An O atom (bonded to 3 Ga and 1 Zn; to 3 Ga without the defect; 2.63 Å from the defect) at interstitial H (charge -1; as H on metal; nearest metals Ga at 1.7 Å, In at 2.3 Å, Ga at 2.5 Å, Ga at 2.6 Å and Zn at 3.1 Å) in amorphous InGaZnO4 generated with a cooling rate of 270 K/ps was studied in HSE06 on r²SCAN geometries (remark: such values missed their lab check; a learned potential made the glass; usually not the lowest form at this charge), where its electric quadrupole coupling constant C_Q of the O-17 nucleus equals 4.65 MHz.